Computed values

CF3COOH adsorbate on a distorted, bare cubic TaN(100) slab, non-dissociative adsorption, θ = 0.65 nm⁻² / rev-vdW-DF2 (remark: the thin slab distorts; the surface is metastable, as it has a lower form) / shortest adsorbate–surface O–Ta distance: 2.05 Å